DFT results

| Crystal | Symmetry | System | Functional | Result |
|---|---|---|---|---|
| TiV2C3 | P-3m1 | spin-orbit: if heavy | linear response in r²SCAN | r2SCAN electron-phonon coupling constant λ including any spin-orbit correction 0.81 |
| SrNi12B6 | R-3m | - | r2SCAN | middle principal plasma frequency normalised by the highest 1; solar absorptivity of a planar surface 40 %; luminous transmittance in daylight (10 nm film) 28 %; plasmonic figure of merit −ε′/ε″ at 633 nm 0.32; 633 nm reflectivity 60 %; polarization-dependent reflectance difference (633 nm) 0 points |